Pd2CuAl (Fm-3m), (331) surface by r2SCAN → E_surf 1.68 J/m²
LuAg3Sb2S6 (No. 148), (11-26)-oriented surface by r2SCAN+rVV10 (remark: perhaps lowered by a distortion) → E_surf 0.45 J/m²
Cu2HfO4 (I41/a), (100) surface by r2SCAN+U → E_surf 1.72 J/m²
Ba9Pd6O2 (No. 148), (10-11)-oriented surface by PBEsol → E_surf 0.47 J/m²
CaLaBiO2F4 (P3m1), (11-20) surface by r2SCAN → E_surf 0.63 J/m²
SrAgCuGeS4 (No. 82), (101)-oriented surface by r2SCAN+rVV10 (remark: perhaps lowered by a distortion) → E_surf 0.63 J/m²
Mg3ZnO4 (No. 221), (110)-oriented surface by r2SCAN+rVV10 → E_surf 1.83 J/m²
Pr3RhTe4 (No. 145), (10-10)-oriented surface by r2SCAN+rVV10 (remark: perhaps lowered by a distortion) → E_surf 0.82 J/m²
Ge3TeSe2 (No. 62), (100)-oriented surface by r2SCAN → E_surf 0.10 J/m²
Sc13Zr3N16 (I4/mmm), (001) surface by r2SCAN → E_surf 1.46 J/m²
Pt14CuGe (No. 2), (001)-oriented surface by r2SCAN → E_surf 1.54 J/m²
Cu2TaNiTe4 (No. 42), (111)-oriented surface by r2SCAN+rVV10 → E_surf 0.53 J/m²
ReTc3O (No. 164), (0001)-oriented surface by r2SCAN → E_surf 0.04 J/m²
Zn23N16 (No. 1), (100)-oriented surface by r2SCAN → E_surf 1.01 J/m²
Bi2CuO4 (No. 2), (-111)-oriented surface by r2SCAN+U+rVV10 → E_surf 0.62 J/m²
Ta3Ga2C2 (No. 164), (01-12)-oriented surface by r2SCAN → E_surf 1.60 J/m²
AlSi2C2N (No. 36), (110)-oriented surface by r2SCAN → E_surf 2.69 J/m²
Y6MoSb2 (No. 189), (11-20)-oriented surface by r2SCAN → E_surf 0.96 J/m²
ScNiGa5 (No. 123), (102)-oriented surface, treated as non-magnetic by r2SCAN → E_surf 1.07 J/m²
MnFe6Co (No. 123), (001)-oriented surface by r2SCAN → E_surf 1.82 J/m²
Sc15VRu8OsPt7 (Cm), (010) surface by r2SCAN → E_surf 1.96 J/m²
KBa3SbTe2 (No. 9), (100)-oriented surface by r2SCAN+rVV10 (remark: perhaps lowered by a distortion) → E_surf 0.56 J/m²
Ca3CuAu6Ge4 (No. 44), (132)-oriented surface by r2SCAN → E_surf 0.83 J/m²
orthorhombic CsPbBr3 (No. 62), (001)-oriented surface by r2SCAN+rVV10 → E_surf 0.22 J/m²